Calculated properties

r2SCAN+rVV10 run on MoTe2 (2H polytype, P63/mmc) containing 5.4×10²⁰ Os atoms per cm³ on 4.17% of its Mo lattice sites, bulk layered crystal, periodic array of neutral dopants, at the undoped r2SCAN+rVV10 lattice, a competing form, site symmetry -6m2 (remark: not checked against measurements) finished: energy relative to the preferred form with site symmetry mm2 = 0.31 eV, mean nearest-neighbor distance of Os = 2.672 Å, displacement of Os from the lattice site = 0.00 Å, magnetic moment per dopant = 1.81 μB
DFT-r2SCAN run on InP (F-43m) with F on 3.12% of the P sites (6.1×10²⁰ cm⁻³), periodic array of neutral dopants, at the undoped r2SCAN+rVV10 lattice, third-lowest competing form, site symmetry -43m (remark: not checked against measurements) finished: energy relative to the preferred form with site symmetry mm2 = 0.69 eV, mean nearest-neighbor distance of F = 2.427 Å, displacement of F from the lattice site = 0.00 Å